First-principles data

methylated amorphous SiO2 with 2.8 Si-CH3/nm² and 1.4 OH/nm² (model of SiOCH), acetic acid adsorbed, 1.45 nm² cell / r²SCAN+rVV10 (remark: a lower, reacted state exists; one patch of a glass that a learned potential made; the slab may have a lower form) / μ_cell(after adsorption) − μ_cell(before adsorption), positive for the positive end outward 0.00 e Å / ΔE_ZPE of adsorption 0.05 eV / adsorption entropy ΔS_ads at 250 °C and 1 bar, harmonic approximation -169 J/(mol K)